Computed values

ZrGeO4 (Cm) by rigid-ion Morse (force field) => lowest optical phonon frequency at Γ (imaginary shown as negative) -68.89 cm⁻¹
MgCd4SeTe4 (R3m) by PET-OMat-S+D3(BJ) (machine-learned potential) => lowest optical phonon frequency at Γ (imaginary shown as negative) 18.06 cm⁻¹
LaHfSbO6 (P312) by LDA => lowest optical phonon frequency at Γ (imaginary shown as negative) 92.44 cm⁻¹
CsNa2Bi (Pmmn) by PET-MAD-S 1.6 (machine-learned potential) => lowest optical phonon frequency at Γ (imaginary shown as negative) 40.85 cm⁻¹
antiperovskite Ba3SnO, uniaxially strained by -3% along [001] by WC => lowest optical phonon frequency at Γ (imaginary shown as negative) 37.66 cm⁻¹
Hf4MoS8Te2 (P3m1) by r²SCAN+rVV10 => lowest optical phonon frequency at Γ (imaginary shown as negative) 13.23 cm⁻¹
La4SnAsTe2 (P2/m) by MACE-MPA-0 (machine-learned potential) => lowest optical phonon frequency at Γ (imaginary shown as negative) 58.85 cm⁻¹
NiCuAl (Imma) by GGA-PBEsol => lowest optical phonon frequency at Γ (imaginary shown as negative) -111.5 cm⁻¹
Pb6IrO (P-31m) by GGA-PBEsol => lowest optical phonon frequency at Γ (imaginary shown as negative) -108.8 cm⁻¹
La5KS8 (I-4) by SevenNet-l3i5 (machine-learned potential) => lowest optical phonon frequency at Γ (imaginary shown as negative) 65.95 cm⁻¹
Co6AgRu2Al6 (Fmmm) by PET-OMat-S (machine-learned potential) => lowest optical phonon frequency at Γ (imaginary shown as negative) 103.7 cm⁻¹
Co2NiPtAl4 (Pmm2) by HSE06 (remark: doubtful) => lowest optical phonon frequency at Γ (imaginary shown as negative) 98.35 cm⁻¹
Y2Ni3InGe4 (P-4m2) by GGA-PBEsol => lowest optical phonon frequency at Γ (imaginary shown as negative) 57.70 cm⁻¹
InGa5B2N8 (R3m) by PET-OMat-S (machine-learned potential) => lowest optical phonon frequency at Γ (imaginary shown as negative) 47.79 cm⁻¹
MgHg5S6 (C222) by BEEF-vdW => lowest optical phonon frequency at Γ (imaginary shown as negative) 17.53 cm⁻¹
Pb5C3Ge2 (P3m1) by PET-MAD-S 1.6 (machine-learned potential) => lowest optical phonon frequency at Γ (imaginary shown as negative) 23.27 cm⁻¹
NbWOs6 (P-3m1) by PET-OMat-S (machine-learned potential) => lowest optical phonon frequency at Γ (imaginary shown as negative) 78.04 cm⁻¹
AuIn2AsS2 (I-4m2) by PET-MAD-S 1.6+D3(BJ) (machine-learned potential) => lowest optical phonon frequency at Γ (imaginary shown as negative) -41.17 cm⁻¹
La2Rh4PtBi3 (P-4m2) by GGA-PBEsol => lowest optical phonon frequency at Γ (imaginary shown as negative) 38.18 cm⁻¹
Y4PbPTe2 (Imma) by PET-OMAD-S (machine-learned potential) => lowest optical phonon frequency at Γ (imaginary shown as negative) 47.04 cm⁻¹
Ta3Hf2W3 (Immm) by PET-OMat-S (machine-learned potential) => lowest optical phonon frequency at Γ (imaginary shown as negative) 56.51 cm⁻¹
Ag5Zn4Al (P4/mmm) by GGA-PBEsol => lowest optical phonon frequency at Γ (imaginary shown as negative) 48.62 cm⁻¹
AmO2 (Fm-3m) by r²SCAN => lowest optical phonon frequency at Γ (imaginary shown as negative) 342.9 cm⁻¹
LuPo (P63/mmc) by HSE06 => lowest optical phonon frequency at Γ (imaginary shown as negative) 71.09 cm⁻¹